## AuBa$_2$CoN (space group P4/mmm, No. 123)
r²SCAN results
ΔE$_f$: -0.57 eV/atom

## ordered Ba$_{0.5}$Ca$_{0.5}$ (space group Pmmn, No. 59)
r²SCAN results
ΔE$_f$: 0.05 eV/atom

## AuOSY (space group R$\bar{3}$m, No. 166)
HSE results
ΔE$_f$: -1.92 eV/atom

## Mn$_2$PdPt (space group P4/mmm, No. 123)
HSE results
remark: not the ground state
ΔE$_f$: -0.74 eV/atom

## CaI$_6$Sr$_2$ (space group P$\bar{6}$2m, No. 189)
r²SCAN results
ΔE$_f$: -2.00 eV/atom

## Mo$_3$N$_4$Ti (space group P$\bar{3}$m1, No. 164)
GGA-PBEsol results
ΔE$_f$: -0.89 eV/atom

## CdHgSSe (space group R3m, No. 160)
GGA-PBEsol results
ΔE$_f$: -0.39 eV/atom

## As$_2$Cu$_4$Sr (space group R$\bar{3}$m, No. 166)
r2SCAN+SOC results
ΔE$_f$: -0.41 eV/atom

## ScHf3Zr2 (space group P-62m)
r2SCAN+SOC results
ΔE$_f$: -0.02 eV/atom

## BaGeF (space group R-3m)
HSE results
remark: doubtful: it includes the strain energy of another functional's geometry
ΔE$_f$: -2.26 eV/atom

## Al$_2$Ca$_6$N (space group C2/m, No. 12)
MACE-MPA-0 (machine-learned potential) results
ΔE$_f$: -0.40 eV/atom

## Al$_6$AsP$_4$Sb (space group P3m1, No. 156)
PET-OMAD-S (machine-learned potential) results
ΔE$_f$: -0.43 eV/atom

## ZnBe4Se2Te3 (space group I-4m2)
DFT-LDA results
remark: doubtful: it includes the strain energy of another functional's geometry
ΔE$_f$: -0.48 eV/atom

## F$_6$Li$_2$Sn (space group P$\bar{3}$1m, No. 162)
r²SCAN results
ΔE$_f$: -2.99 eV/atom

## CuSr$_2$ (space group I4/mcm, No. 140)
OFR2 results
remark: doubtful: it includes the strain energy of another functional's geometry
ΔE$_f$: 0.07 eV/atom

## AsGaIn$_3$Sb$_3$ (space group Pm, No. 6)
GGA-PBEsol results
ΔE$_f$: -0.09 eV/atom

## SiV (space group P2$_1$3, No. 198)
GGA-PBEsol results
ΔE$_f$: -0.53 eV/atom

## ordered YW$_{0.5}$Mo$_{0.5}$ (space group P4mm, No. 99)
DFT-LDA results
ΔE$_f$: 0.18 eV/atom

## As$_3$GaIn$_4$P$_2$ (space group Imm2, No. 44)
vdW-DF-cx results
remark: doubtful: it includes the strain energy of another functional's geometry
ΔE$_f$: -0.18 eV/atom

## MgSnTi$_2$ (space group P4/mmm, No. 123)
r²SCAN results
ΔE$_f$: -0.21 eV/atom

## AgCl$_6$Cs$_2$Tl (space group Fm$\bar{3}$m, No. 225)
GAM results
ΔE$_f$: -1.27 eV/atom

## AuMg$_5$ (space group P$\bar{6}$2m, No. 189)
PET-OMat-S (machine-learned potential) results
ΔE$_f$: -0.22 eV/atom

## InS$_3$Sb (space group C2/m, No. 12)
rVV10 results
ΔE$_f$: -0.46 eV/atom

## ordered Ba$_{0.25}$Ca$_{0.75}$O (space group Cmmm, No. 65)
TM results
remark: doubtful: it includes the strain energy of another functional's geometry
ΔE$_f$: -2.85 eV/atom

## InMgSc$_2$ (space group Fm$\bar{3}$m, No. 225)
TPSS results
ΔE$_f$: -0.31 eV/atom

## CsKNa$_2$Te$_2$ (space group P$\bar{3}$m1, No. 164)
DFT-LDA results
ΔE$_f$: -1.03 eV/atom

## Mn$_3$Ta$_2$Ti (space group P4/mmm, No. 123)
PET-OMat-S (machine-learned potential) results
ΔE$_f$: -0.30 eV/atom

## CoIrTa$_{10}$ (space group C2/m, No. 12)
r2SCAN+rVV10 results
ΔE$_f$: -0.15 eV/atom

## Cd$_2$SSe$_2$Zn (space group P3m1, No. 156)
AM05 results
remark: doubtful: it includes the strain energy of another functional's geometry
ΔE$_f$: -0.60 eV/atom

## Pb$_3$S$_4$Sb$_2$Te$_2$ (space group R$\bar{3}$m, No. 166)
r2SCAN+rVV10 results
ΔE$_f$: -0.49 eV/atom

## AlMg$_2$Y$_3$ (space group P$\bar{3}$m1, No. 164)
PET-OMAD-S (machine-learned potential) results
ΔE$_f$: -0.22 eV/atom

## eta-AuSn4 (space group Ccce)
mBEEF results
ΔE$_f$: -0.08 eV/atom
expt.: AuSn4 (phase not stated): formation enthalpy = -9.25 kcal/mol (298.15 K)